Q: What does r²SCAN give for CoFe2V [Fm-3m, cubic]?
A: The formation energy from the elements is -0.13 eV/atom.